DFT results

crystal, symmetry, theory, density of states within about 0.4 eV of the Fermi level [states/eV per atom], spin polarisation near the Fermi level [%], highest zone-centre vibration of the computed cell [cm⁻¹], largest spin moment on one atom [μB], energy of mixing from Ni3Cu and Ni3Ag in the R-3m structure [meV/atom]
Ni9Cu2Ag, C2/m, DFT-r2SCAN, 1.018, -70.76, 287.4, 0.822, 6.078